First-principles data

The (11-20) surface of CaLa2Ir in R-3m (4.1 Å film) was studied in HSE06, where its calculated band gap equals 0.00 eV.
Within r²SCAN, Ga2AlAsTe3 in Cm is found to have a calculated direct band gap of 0.382 eV.